AlCu₂Ni (No. 65) by EAM (force field) (remark: doubtful: it relaxed to a cell whose proportions differ from the given one's by over 8%) => G_VRH 23.53 GPa, Young's modulus (Voigt–Reuss–Hill average) 63.89 GPa, VRH Poisson's ratio 0.358, longitudinal sound velocity vl (polycrystalline) 3.926 km/s, transverse elastic wave velocity in the polycrystal 1.847 km/s, θD from elastic constants 264.5 K
CGe₃Si (No. 160) by GFN1-xTB (tight binding) => G_VRH 26.18 GPa, Young's modulus (Voigt–Reuss–Hill average) 71.23 GPa, C11 108.4 GPa, C12 82.75 GPa, C13 52.67 GPa, C33 178.8 GPa
C₂PtRb₂ (No. 164) by SevenNet-0 (machine-learned potential) => G_VRH 11.73 GPa, Young's modulus (Voigt–Reuss–Hill average) 30.85 GPa, C11 31.61 GPa, C12 14.20 GPa, C13 4.43 GPa, C33 198.8 GPa
MgO₂Zn (No. 115) by PBEsol => G_VRH 42.38 GPa, Young's modulus (Voigt–Reuss–Hill average) 114.9 GPa, C11 214.3 GPa, C12 71.35 GPa, C13 119.4 GPa